Computed values

Calculations on amorphous Si0.75P0.14Al0.11O2.015 with r²SCAN with HSE06's shift (remark: a learned potential made the glass) yield a calculated Tauc gap energy ET of 7.580 eV and an optical constant n at 633 nm of 1.474.